When HgGe4S5 (I4/mmm) is calculated with PET-OMat-S (machine-learned potential) (remark: without LO-TO splitting), the maximum zone-center phonon frequency (no LO-TO splitting) is 261 cm-1. When Pd2Co2SeSTe2 (P3m1) is calculated with PET-OMat-S (machine-learned potential) (remark: without LO-TO splitting), the maximum zone-center phonon frequency (no LO-TO splitting) is 208 cm-1.